First-principles data

Within PBE, ordered Mg$_2$TiSi$_{0.5}$Ge$_{0.5}$O$_6$ (space group R3) is found to have an E$_f$ of -2.6 eV atom⁻¹.
ordered MgIn$_{0.5}$Al$_{1.5}$O$_4$ (space group Cm) was studied in r2SCAN (remark: doubtful: it includes the strain energy of another functional's geometry), where its E$_f$ equals -2.9 eV atom⁻¹.
Within PET-OMat-S (machine-learned potential), ZrHf$_2$C$_2$N (space group C2/m) is found to have an E$_f$ of -1.3 eV atom⁻¹.
Within LDA, Sb$_6$Se$_2$Te$_7$ (space group C2/m) (remark: doubtful: it includes the strain energy of another functional's geometry) is found to have an E$_f$ of -0.1 eV atom⁻¹.
V$_2$W$_2$ScHf (space group Imm2) was studied in PET-MAD-S 1.6 (machine-learned potential), where its E$_f$ equals 0.0 eV atom⁻¹.
Within SevenNet-l3i5 (machine-learned potential), Na$_2$KSbS$_4$ (space group I$\bar{4}$2m) is found to have an E$_f$ of -0.8 eV atom⁻¹.
PdPtSn8 (space group C222) was studied in PBEsol, where its E$_f$ equals -0.3 eV atom⁻¹.
ordered Mg$_{0.5}$Zn$_{0.5}$O (space group R$\bar{3}$m) was studied in r2SCAN, where its E$_f$ equals -2.3 eV atom⁻¹.
Within PBE+D3(BJ), a sheet of Sb2SSeTe (space group R3m) (layer number N = 1) is found to have an E$_f$ of -0.1 eV atom⁻¹.
Sn$_2$HfSiO$_8$ (space group P$\bar{1}$) was studied in MACE-MPA-0 (machine-learned potential), where its E$_f$ equals -2.4 eV atom⁻¹.
Within PET-OMAD-S (machine-learned potential), ordered Sc$_{0.5}$Ga$_{0.5}$N (space group P3m1) is found to have an E$_f$ of -1.1 eV atom⁻¹.
ordered RuGa$_{0.5}$Al$_{0.5}$ (space group P4/mmm) was studied in WC (remark: doubtful: it includes the strain energy of another functional's geometry), where its E$_f$ equals -0.5 eV atom⁻¹.